Computed values

Calculations on Mg₅Zn₃ [I4/mmm] with r²SCAN yield a volume-normalized absorption cross section of a small nanosphere in water (400–700 nm) of 5.4 μm²/μm³ and a volume-normalized absorption cross section of a small nanosphere in water (700–1350 nm) of 1.6 μm²/μm³.

Calculations on Ca₂Pt₃Ga₅ [Ibam] with r²SCAN yield a volume-normalized absorption cross section of a small nanosphere in water (400–700 nm) of 21 μm²/μm³ and a volume-normalized absorption cross section of a small nanosphere in water (700–1350 nm) of 5.4 μm²/μm³.

Calculations on Zr₃PdPt₂ZnIn₂ [Amm2] with r²SCAN yield a volume-normalized absorption cross section of a small nanosphere in water (400–700 nm) of 13 μm²/μm³ and a volume-normalized absorption cross section of a small nanosphere in water (700–1350 nm) of 4.1 μm²/μm³.

With r²SCAN, we obtain for Sr2CuAl7 [P-4m2] a volume-normalized absorption cross section of a small nanosphere in water (400–700 nm) of 11 μm²/μm³ and a volume-normalized absorption cross section of a small nanosphere in water (700–1350 nm) of 5.1 μm²/μm³.

Calculations on SrAg₁₀Al₂ [Fmmm] with r²SCAN yield a volume-normalized absorption cross section of a small nanosphere in water (400–700 nm) of 21 μm²/μm³ and a volume-normalized absorption cross section of a small nanosphere in water (700–1350 nm) of 2.6 μm²/μm³.

With r²SCAN+rVV10, we obtain for Au₃Sn₂Sb₂ [C2/m] a volume-normalized absorption cross section of a small nanosphere in water (400–700 nm) of 11 μm²/μm³ and a volume-normalized absorption cross section of a small nanosphere in water (700–1350 nm) of 3.3 μm²/μm³.

Calculations on Hf₂ZrTiN₄ [P2/m] with r²SCAN yield a volume-normalized absorption cross section of a small nanosphere in water (400–700 nm) of 59 μm²/μm³ and a volume-normalized absorption cross section of a small nanosphere in water (700–1350 nm) of 1.5 μm²/μm³.

Calculations on RuZn₃ [Pm3̄m] with r²SCAN yield a volume-normalized absorption cross section of a small nanosphere in water (400–700 nm) of 16 μm²/μm³ and a volume-normalized absorption cross section of a small nanosphere in water (700–1350 nm) of 10 μm²/μm³.

Calculations on NiPt₅ [P4/mmm] with r²SCAN yield a volume-normalized absorption cross section of a small nanosphere in water (400–700 nm) of 12 μm²/μm³ and a volume-normalized absorption cross section of a small nanosphere in water (700–1350 nm) of 2.4 μm²/μm³.

With r²SCAN+rVV10, we obtain for 3R-tantalum carbosulfide [R3̄m] a volume-normalized absorption cross section of a small nanosphere in water (400–700 nm) of 12 μm²/μm³ and a volume-normalized absorption cross section of a small nanosphere in water (700–1350 nm) of 12 μm²/μm³.

Calculations on Ba₂Ta₅O₉ [P4/mmm] with r²SCAN yield a volume-normalized absorption cross section of a small nanosphere in water (400–700 nm) of 20 μm²/μm³ and a volume-normalized absorption cross section of a small nanosphere in water (700–1350 nm) of 11 μm²/μm³.

Calculations on In3Ga2Sn3 [P-1] with r²SCAN yield a volume-normalized absorption cross section of a small nanosphere in water (400–700 nm) of 5.9 μm²/μm³ and a volume-normalized absorption cross section of a small nanosphere in water (700–1350 nm) of 1.6 μm²/μm³.

Calculations on Ti3TlN [Pm-3m] with r²SCAN yield a volume-normalized absorption cross section of a small nanosphere in water (400–700 nm) of 12 μm²/μm³ and a volume-normalized absorption cross section of a small nanosphere in water (700–1350 nm) of 5.5 μm²/μm³.

With r²SCAN, we obtain for ZrMn4Si2 [P42/mnm] a volume-normalized absorption cross section of a small nanosphere in water (400–700 nm) of 15 μm²/μm³ and a volume-normalized absorption cross section of a small nanosphere in water (700–1350 nm) of 5.1 μm²/μm³.

With r²SCAN, we obtain for BaCa₂MgPd [P4/mmm] a volume-normalized absorption cross section of a small nanosphere in water (400–700 nm) of 38 μm²/μm³ and a volume-normalized absorption cross section of a small nanosphere in water (700–1350 nm) of 7.7 μm²/μm³.

Calculations on Ca₂Pd₃AgSn₄ [P4̄m2] with r²SCAN yield a volume-normalized absorption cross section of a small nanosphere in water (400–700 nm) of 36 μm²/μm³ and a volume-normalized absorption cross section of a small nanosphere in water (700–1350 nm) of 4.4 μm²/μm³.